DFT results

When I-42d CuGaS2(101) on Fd-3m Si(110), fit 2 is calculated with r2SCAN+rVV10 with HSE06 band edges, the valence offset (film less substrate) is -0.619 eV and the conduction offset (film less substrate) is 0.449 eV. When Pm-3n W(110) on Pm-3m BaSnO3(110) is calculated with r2SCAN+rVV10 (remark: this method failed a lab check: work of separation), the work of separation is 3.04 J/m². When a cubic Ag(111)/rhombohedral Al2O3(01-12) stack is calculated with r2SCAN+rVV10 (remark: this method failed a lab check: work of separation), the work of separation is 0.874 J/m². We ran r2SCAN+rVV10 on R-3m Bi(01-12) on P63mc MgTe(10-10) (remark: this method failed a lab check: work of separation) and found that its work of separation is 0.346 J/m².